DFT results

Sc2S3 in R-3c | r²SCAN | cell volume per atom: 21 Å^3/atom
TaCuZn2 in P4/mmm | vdW-DF-C09 | cell volume per atom: 14 Å^3/atom
antiperovskite SnSc₃C | PBEsol | E_form: -0.9 eV/atom
Al₂Ga₅P₃Sb₄ in R3m, rhombohedral, pressurized to 6 GPa | PET-OMAD-S+D3(BJ) (machine-learned potential) (remark: without LO-TO splitting) | highest-frequency Γ mode without LO–TO splitting: 475 1/cm
Al3Ni2 in Immm, -1% biaxial strain in the (100) plane | r²SCAN | lowest Γ-point phonon frequency excluding acoustic modes (imaginary reported as negative): 99.41 1/cm
In₄TlCl₂Br₃ in C2/m, monoclinic | r²SCAN | calculated band gap: 1.6 eV
Cd2ZnSeTe2 in Cm | PET-MAD-S 1.6 (machine-learned potential) | cell volume per atom: 31 Å^3/atom
VPbO2 in R-3m, +3% uniaxial strain along [1-100] | r²SCAN | electronic DOS in a window of about ±0.2 eV centered on the Fermi energy: 0.440 states/eV per atom | average band velocity magnitude at EF: 3.668 10⁵ m/s | spin polarization near the Fermi level: 83.15 % | largest atomic spin magnetic moment: 1.599 Bohr magnetons | uniaxial stress (tension positive): -0.111 GPa
dehydroxylated pyrophyllite (Al₂Si₄O₁₁), -0.75% strain applied along the [010] axis | HSE06+D3(BJ) (remark: without LO-TO splitting) | highest-frequency Γ mode without LO–TO splitting: 1156 1/cm
NiBaF₆ in R3̄m, rhombohedral, uniaxial ε_[11̄00] = +2%, ε⊥ = 0 | r²SCAN0 | calculated smallest direct gap: 4.945 eV
ZnAg₂Pd₂ in I4/mmm, tetragonal | PBEsol | stiffness matrix element C33: 174.7 GPa | stiffness matrix element C44: 78.67 GPa | Poisson's ratio (Hill): 0.348 | longitudinal wave velocity of the polycrystalline aggregate: 4.449 km s⁻¹ | shear sound speed (polycrystalline): 2.150 km s⁻¹ | Debye temperature from elastic constants: 291.6 K
MgCd₂S₂Te in P3m1, trigonal | MS1 | calculated smallest direct gap: 0.621 eV
AlInTe₃ in P2₁/m, monoclinic | HSE06 | cell volume per atom: 38 Å^3/atom
ScK₂SbTe₃S in Pm, monoclinic, -1.2% strain applied along the [001] axis | PBEsol | calculated smallest direct gap: 1.427 eV
In4TeN3 in Pm-3m | PBEsol | cell volume per atom: 17 Å^3/atom
Hf3Sn in Pm-3m | AM05 | E_form: -0.3 eV/atom
HfCaO₃ in R3̄, rhombohedral | LDA (VWN) | calculated smallest direct gap: 4.967 eV
α-NaFeO2-type HfSrN₂ in R3̄m, rhombohedral, (0001) in-plane biaxial strain of -1% | LDA | cell volume per atom: 13 Å^3/atom
Al₄Rh in R3̄m, rhombohedral | SevenNet-l3i5 (machine-learned potential) (remark: without LO-TO splitting) | highest-frequency Γ mode without LO–TO splitting: 330 1/cm
CrVNb₄C₂N₄ in Cm, monoclinic, (100) in-plane biaxial strain of +1.5% | r²SCAN+SOC | electronic DOS in a window of about ±0.4 eV centered on the Fermi energy: 0.378 states/eV per atom | strain-induced change in total energy: 9.681 meV per atom | average in-plane normal stress (+ tensile, − compressive): 9.983 GPa
ZrGeO4 in I41/a | HSE06@PBE | calculated smallest direct gap: 6.087 eV
In₂Rh in I4/mcm, tetragonal | BEEF-vdW | electronic DOS in a window of about ±0.4 eV centered on the Fermi energy: 0.538 states/eV per atom
In₂LaCsI₆ in R3, rhombohedral, (0001) in-plane biaxial strain of +1.6% | PBEsol | strain-induced change in total energy: 0.987 meV per atom | average in-plane normal stress (+ tensile, − compressive): 0.203 GPa
LiNbO2 in P63/mmc | HSE06 | lowest Γ-point phonon frequency excluding acoustic modes (imaginary reported as negative): 68.46 1/cm
Sn₃CdSe₄ in P4/mmm, tetragonal, sheared by +1.5% between the [100] and [001] axes | r²SCAN | lowest Γ-point phonon frequency excluding acoustic modes (imaginary reported as negative): -36.67 1/cm
CuAgRhTa in F4̄3m, cubic | WC | electronic DOS in a window of about ±0.2 eV centered on the Fermi energy: 0.959 states/eV per atom | average band velocity magnitude at EF: 2.654 10⁵ m/s
InTlCs₂Br₄ in P2/m, monoclinic | DD-r²SCANH | calculated band gap: 4.7 eV
In₂Pt₂AgCd in P4̄m2, tetragonal | HSE06 | stiffness matrix element C33: 111.6 GPa | stiffness matrix element C44: 4.21 GPa | Poisson's ratio (Hill): 0.463 | longitudinal wave velocity of the polycrystalline aggregate: 3.120 km s⁻¹ | shear sound speed (polycrystalline): 0.816 km s⁻¹ | Debye temperature from elastic constants: 99.66 K
Rb2CaThTe4 in P2/m | r²SCAN+rVV10 | cell volume per atom: 39 Å^3/atom
Ti2Al3 in P4/m | EAM (force field) | lowest Γ-point phonon frequency excluding acoustic modes (imaginary reported as negative): 123.3 1/cm
YZn2Al3 in P6/mmm | PBEsol | E_form: -0.3 eV/atom
Al₇PSb₆ in I4̄m2, tetragonal | SevenNet-0 (machine-learned potential) | E_form: -0.2 eV/atom